formula  space group  theory  result
tetragonal Ni$_{2}$PdSe$_{2}$  No. 139  r2SCAN meta-GGA  calculated band gap 0.00 eV
monoclinic Fr$_{3}$(HSeO$_{4}$)(SeO$_{4}$)  No. 8  r2SCAN meta-GGA  principal component of the electric field gradient at the hydrogen site 1.53 ×10²¹ V/m²; EFG asymmetry parameter η at the H site 0.30; H quadrupolar coupling constant C$_{Q}$ (absolute value) 0.106 MHz; max. NQR freq. (H) 0.087 MHz